Calculated properties

| crystal | space group | theory | bulk modulus [GPa] |
|---|---|---|---|
| AlNi2Si2 | P-3m1, no. 164 | MACE-MPA-0 (machine-learned potential) | 151 |
| Ba2GaO6Sb | Fm-3m, no. 225 | MACE-MPA-0+D3(BJ) (machine-learned potential) | 143 |
| Mg2N6SrZr3 | C2/m, no. 12 | r2SCAN | 175 |
| Al2GaGeLa2 | P-6m2, no. 187 | rev-vdW-DF2 | 69 |